Calculated properties

With HSE06 on r2SCAN+rVV10 geometries, we obtain for an unsupported 4-cation-layer (010) slab cleaved from ferroelectric o-Hf0.5Zr0.5O2 (Pca21) (polar along c, Hf and Zr ordered in alternate layers, after adsorption of 2 H2O on each face of the 27 Å² cell) (remark: the same calculation in r2SCAN+rVV10 missed its lab check) a surface energy (mean of both faces, relative to the crystal and free H2O at 0 K) of 0.0 J/m² and an energy change from the bare film (per H2O taken up, negative if favorable) of -1.527 eV.